1. amorphous Si3N4 film surface with NH2 and NH site densities of 4.3 and 4.3 nm⁻², respectively, reaction N-H* + Ru(cymene)(chd) → N-Ru(cymene)(chd·H)* (Ru(cymene)(chd) = (1,3-cyclohexadiene)(p-cymene)ruthenium) at a full inhibitor layer of acetic acid (bound by AcOH + NH2* → C2H3O2* + NH3; 4.3 per nm²), less one molecule per cell,, 1.16 nm² cell, gas at 10 Pa: transition-state theory on HSE06-D3(BJ)//r2SCAN+rVV10 (remark: not checked against measurements; a spectator ligand has slipped on or left its metal; an unconfirmed saddle; its edge-sharing tetrahedra may be unusually reactive; one patch of a glass that a learned potential made; the product can fall back, so it assumes a further step that takes 1 s; the slab has a lower form; with estimated vibrations) log10 of the net turnover frequency in s⁻¹ at 150 °C, neglecting competing reactions -20.2, log10 of the net turnover frequency in s⁻¹ at 250 °C, neglecting competing reactions -19.2, log10 of the net turnover frequency in s⁻¹ at 350 °C, neglecting competing reactions -18.5
2. formation of solid molybdenum from Mo(CH2CHCHCH2)3(g) and 3/2 NH3(g) with release of 21/4 C2H4(g) and 3/2 HCN(g): r2SCAN+rVV10//rev-vdW-DF2 (remark: this method missed its lab check, putting depositions too far uphill) E_elec(products) − E_elec(reactants) 3.64 eV, Gibbs reaction energy at 200 °C, all gases at 1 bar each -0.33 eV, Gibbs reaction energy at 300 °C, all gases at 1 bar each -1.08 eV, Gibbs reaction energy at 400 °C, all gases at 1 bar each -1.81 eV